DFT results

La6NiSn2 (Fm-3m), (111) surface, 11.7 Å film | r2SCAN+rVV10 | surface energy γ 0.83 J/m^2
ordered CoGa$_{0.2}$Al$_{0.8}$ (P4/mmm), (110) surface, 8.0 Å film | PET-OMat-S (machine-learned potential) | surface energy γ 1.93 J/m^2
Ba2MgBi2 (Cmc21), (100) surface, 7.5 Å film | PBEsol | surface energy γ 0.69 J/m^2
ZrCoGe (Pnma), (001) surface, 10.7 Å film | HSEsol (remark: doubtful: it includes the strain energy of another functional's geometry) | surface energy γ 2.83 J/m^2
Ru$_{4}$PdSi$_{5}$ (P4/mmm), (110) surface, 4.1 Å film | r2SCAN+SOC (remark: doubtful: it includes the strain energy of another functional's geometry) | surface energy γ 1.53 J/m^2
BaAg4As2 (P42/mnm), (001) surface, 8.6 Å film | HISS (remark: doubtful: it includes the strain energy of another functional's geometry) | surface energy γ 0.63 J/m^2
CuAl$_{5}$ (P4/mmm), (101) surface, 13.6 Å film | EAM (force field) | surface energy γ 1.18 J/m^2
LaTa2Ru3 (P4/mmm), (110) surface, 6.6 Å film | r2SCAN+SOC (remark: doubtful: it includes the strain energy of another functional's geometry) | surface energy γ 2.06 J/m^2
YGa$_{6}$ (P4/nbm), (101) surface, 9.2 Å film | HSE06 (remark: doubtful: it includes the strain energy of another functional's geometry) | surface energy γ 0.99 J/m^2
PbTe$_{2}$ (Pa-3), (001) surface, 15.3 Å film | PBEsol | surface energy γ 0.17 J/m^2
Li$_{2}$ZnSiS$_{4}$ (I-4), (100) surface, 8.3 Å film | PET-OMat-S (machine-learned potential) | surface energy γ 0.52 J/m^2
L12 TaRh$_{3}$, (111) surface, 13.3 Å film | PET-OMAD-S (machine-learned potential) | surface energy γ 2.35 J/m^2
Cs$_{2}$LaAgI$_{6}$ (P-3m1), (10-10) surface, 21.7 Å film | PBEsol | surface energy γ 0.06 J/m^2
PtIn$_{4}$ (P4/nbm), (101) surface, 8.5 Å film | r2SCAN (remark: doubtful: it includes the strain energy of another functional's geometry) | surface energy γ 0.69 J/m^2
Sc$_{2}$BiTe (R-3m), (11-20) surface, 4.2 Å film | BEEF-vdW | surface energy γ 0.63 J/m^2
Hf$_{2}$ZnIn (P4/mmm), (110) surface, 8.5 Å film | HSE06 (remark: doubtful: it includes the strain energy of another functional's geometry) | surface energy γ 1.56 J/m^2
Rb$_{2}$PdH$_{2}$ (I4/mmm), (100) surface, 10.6 Å film | PBEsol | surface energy γ 0.51 J/m^2
Ta$_{5}$Ru (P4/mmm), (110) surface, 6.8 Å film | HSE06 (remark: doubtful: it includes the strain energy of another functional's geometry) | surface energy γ 2.92 J/m^2
HgGa$_{4}$P$_{4}$Se (R3m), (11-20) surface, 3.9 Å film | r2SCAN | surface energy γ 0.50 J/m^2
Ti$_{5}$Co$_{7}$ (P-3m1), (10-10) surface, 4.1 Å film | MEAM (force field) | surface energy γ 2.81 J/m^2
Cu$_{2}$InSeS$_{2}$ (Cc), (010) surface, 11.6 Å film | LDA (remark: doubtful: it includes the strain energy of another functional's geometry) | surface energy γ 0.73 J/m^2
RhCo5Ni2 (Pmmn), (100) surface, 10.1 Å film | r2SCAN (remark: doubtful: it includes the strain energy of another functional's geometry) | surface energy γ 2.20 J/m^2
ScIrGa$_{2}$ (P2$_{1}$/m), (001) surface, 14.4 Å film | PBEsol | surface energy γ 1.32 J/m^2
GdRu$_{2}$B$_{2}$ (Fddd), (010) surface, 4.4 Å film | PET-OMat-S (machine-learned potential) | surface energy γ 2.03 J/m^2